Task: estimate the PBEsol on HSE06 geometries result for the Ge–Zr complex (GeY–ZrY) in bixbyite yttrium(III) oxide (charge +1, spin 1/2, on the Y site with 6 O at a mean 2.28 Å and the Y site with 6 O at a mean 2.28 Å, about C1 symmetry, nucleus: O with 1 Zr at 2.00 Å and 2 Y at 2.21 to 2.30 Å, 3.04 Å from the atom with the most spin) (remark: this charge is never the stable one; the sign means little, as η is near 1).
Answer: quadrupole coupling eQVzz/h of ¹⁷O -1.11 MHz